Computed values

r2SCAN ΔSCF predicts that a Ga atom (neighbours O at 1.88, 1.90 and 1.92 Å; H at 1.58 Å; nearest metal In at 3.05 Å; 1.58 Å from the defect) at an O vacancy holding one H (charge +1; as H on metal; the missing O was bonded to 2 Ga and 1 Zn; nearest metals Ga at 1.8 Å, Ga at 2.1 Å, Zn at 2.7 Å, In at 3.6 Å and In at 3.9 Å) in low-density a-InGaZnO₄ (ρ = 5.24 g/cm³) (remark: not checked against measurements; a learned potential made the glass; without the cell's charged background, about 0.2 eV higher per unit of positive charge) has a ΔBE(Ga 2p) relative to the Ga mean in the defect-free film of 0.59 eV.